Calculated properties

Formula & Space group & Case & Functional & Remark & Result \\
\hline
hexagonal Rh3Ta & #194 & - & r2SCAN meta-GGA & - & mass per unit volume 14.09 g/cm^3; mean nearest-neighbour distance 2.710 angstrom; lattice parameter a 5.498 angstrom; unit cell dimension c 4.409 angstrom; average distance from the Rh site to its 12 nearest neighbors 2.731 angstrom \\
K3Ag2AuCl6 & C2/m & - & RS-DDH & - & computed E_g (direct) 7.169 eV \\
cubic F6MoNaTl2 & #225 & - & HSE06 hybrid DFT & - & computed band gap E_g 2.73 eV \\
In2Ga2N3As & Pm & - & HSE12s & - & density of electronic states g(E) within roughly 0.4 eV on either side of the Fermi level 0.074 states/eV per atom \\
orthorhombic CuPPtS2 & #36 & - & r2SCAN meta-GGA & doubtful: it includes the strain energy of another functional's geometry & ΔH_f -0.55 eV/atom \\
tetragonal MoRuTi & #129 & - & DFT-LDA & - & density of electronic states g(E) within roughly 0.2 eV on either side of the Fermi level 0.749 states/eV per atom \\
tetragonal Cu4HfSc & #123 & - & DFT (PBEsol) & - & bulk modulus K 132 GPa \\
cubic AlCuGa & #216 & - & TPSS & - & atomic volume 15.7 Å³/atom \\
tetragonal ZnZr5 & #123 & - & r2SCAN meta-GGA & - & mass per unit volume 6.617 g/cm^3; mean nearest-neighbour distance 3.048 angstrom; lattice parameter a 3.237 angstrom; unit cell dimension c 12.49 angstrom; average distance from the Zn site to its 12 nearest neighbors 3.018 angstrom \\
monoclinic HgSc2Se2Te2 & #5 & +3% isotropic strain within the (001) plane & DFT (PBEsol) & - & strain energy 6.790 meV per atom; mean in-plane stress (negative in compression) 1.155 GPa \\
cubic Ag5Ba & #216 & - & HSE06 hybrid DFT & without LO-TO splitting & ω_max(Γ) 179 cm⁻¹ \\
orthorhombic CdPbSe4Sn2 & #47 & - & N12 & - & lowest optical phonon frequency at Γ (imaginary shown as negative) -56.43 cm⁻¹ \\
cubic AlLa3O & #221 & - & r2SCAN meta-GGA & - & atomic volume 25.6 Å³/atom \\
Pt2AgB & P-3m1 & - & DFT (PBEsol) & - & bulk modulus K 175 GPa \\
Al2O3 & R3m & -1.5% biaxial strain in the (0001) plane & vdW-DF3-opt2 & - & strain energy 7.601 meV per atom; mean in-plane stress (negative in compression) -8.981 GPa \\
orthorhombic GeLi2Se3 & #44 & +2% isotropic strain within the (001) plane & PET-MAD-S 1.6+D3(BJ) (machine-learned potential) & - & lowest optical phonon frequency at Γ (imaginary shown as negative) 55.22 cm⁻¹ \\
rhombohedral Cd2Mg2Se5Zn & #160 & - & HSE06 hybrid DFT & - & computed E_g (direct) 2.025 eV \\
VPt2S6 & C2/m & - & HSE06+D3(BJ) & - & density of electronic states g(E) within roughly 0.2 eV on either side of the Fermi level 0.129 states/eV per atom; degree of spin polarisation around E_F 44.34 %; maximum spin magnetic moment on a single atom 1.174 μ_B \\
RbCrSe2 & R3m & - & HSE06 hybrid DFT & - & atomic volume 24.9 Å³/atom \\
In2MnZnF6 & Fm-3m & - & MN12-SX & - & net spin moment 0.50 μ_B/atom \\
monoclinic Al4S3Se3 & #8 & [001] axis strained uniaxially by -1% & HSE06+D3(BJ) & without LO-TO splitting & ω_max(Γ) 527 cm⁻¹ \\
orthorhombic Al2CaNiPt2 & #65 & - & r2SCAN meta-GGA & - & computed band gap E_g 0.00 eV \\
TiP-type molybdenum monocarbide & - & - & WC & - & density of electronic states g(E) within roughly 0.2 eV on either side of the Fermi level 0.355 states/eV per atom \\
hexagonal BeLiP & #194 & - & HSE06 hybrid DFT & - & density of electronic states g(E) within roughly 0.2 eV on either side of the Fermi level 0.037 states/eV per atom \\